Task: estimate the r²SCAN+rVV10 result for a neutral Co vacancy in Fe3Co [P4/nmm] (32-atom cell, Co-rich) (remark: doubtful: it includes the strain energy of another functional's geometry).
Answer: ΔE_f 2.55 eV

Q: What does WC give for a P_Se center (site 2 of 3) in Ba₂SSe₃ [P1, No. 1] (1 in 18)?
A: The net μ_spin per cell is 1 μB and the largest on-site spin moment is 0.436 μB.

Task: estimate the DFT-PBEsol result for a neutral Fe vacancy in FePt6Cu [Fm-3m] (32-atom cell) (remark: not the ground state; doubtful).
Answer: net μ_spin per cell 10.88 μB

Task: estimate the HISS result for the (11-20) surface of BaMg2Zn2Ge2 [R-3m] (4.5 Å film).
Answer: calculated minimum direct band gap 0.766 eV